V_RuV_Si in Ru2Si (Pnma, No. 62) was studied in PBEsol + transition-state theory with r2SCAN vibrations (remark: the same calculation in r2SCAN missed its lab check on diffusion in compounds; its lowest form is 2 × Ru vacancy plus Ru on Si's site; a lower path may exist), where its log10 of the defect's own diffusion coefficient in cm²/s at 300 °C (along c) equals -19.2. Within r2SCAN+rVV10, a slab model of the orthorhombic Pca21 Hf0.5Zr0.5O2 (110) surface (free-standing, 8 cation layers) (polar axis along c, alternating Hf and Zr planes, clean surfaces) (remark: not checked against measurements) is found to have a surface stress along the cell's 5.06 Å edge (positive if tensile) of -2.60 N/m, a surface stress perpendicular to the cell's 5.06 Å edge (positive if tensile) of 0.74 N/m and a magnitude of the shear surface stress along the cell's 5.06 Å edge of 0.01 N/m. Within PBEsol, polar orthorhombic (Pca21) ZrO2 with La on 6.25% of the cation sites, Al on 6.25% of the cation sites and compensating vacancies on 3.12% of the O sites (stress-free, one quasi-random Zr28La2Al2O62 cell, single domain, axis 1 the long one and 3 along the polarization as counted from fluorite) (remark: not checked against measurements; the polar phase is strongly distorted) is found to have a piezoelectric constant d33 of -3.4 pm/V, a piezoelectric constant d31 of 7.9 pm/V, a piezoelectric constant d32 of -9.1 pm/V, a piezoelectric constant d15 of 4.3 pm/V, a piezoelectric constant d24 of 23.0 pm/V and a piezoelectric constant d33,f of a clamped film (along c) of -4.15 pm/V. An O atom (bonded to 2 In, 1 Ga and 1 Zn; 3.63 Å from the defect) at interstitial H (charge +1; as a hydroxyl; nearest metals Zn at 2.5 Å, Ga at 2.5 Å, In at 2.6 Å, In at 3.4 Å and In at 3.4 Å) in InGaZnO4 (amorphous) was studied in r2SCAN (remark: such values missed their lab check; a learned potential made the glass), where its quadrupole coupling C_Q of ¹⁷O equals 2.93 MHz and its field-gradient asymmetry η equals 0.81.